Crystal & Theory & Transition-state Br–Si bond length for the bond being broken [Å] & Transition-state imaginary-mode wavenumber with immobile slab atoms, sign dropped [cm^-1] & net QTAIM charge on the adsorbate in the transition state [e] & ZPE correction to Ea,fwd [eV] \\
\hline
SiBrI3(ads) → SiI3(ads) + Br(ads) on Si-terminated Mo5Si3(110) & rev-vdW-DF2 & 2.89 & 54 & -0.79 & -0.02 \\